Simulation summary

formula; space group; functional; elastic constant C44 [GPa]; Poisson's ratio (Voigt–Reuss–Hill average); speed of sound (longitudinal, polycrystalline) [km/s]; polycrystalline transverse sound velocity [km/s]; θD from elastic constants [K]
WVC; I-4m2; PET-OMAD-S (machine-learned potential); 78.59; 0.324; 5.501; 2.810; 413.6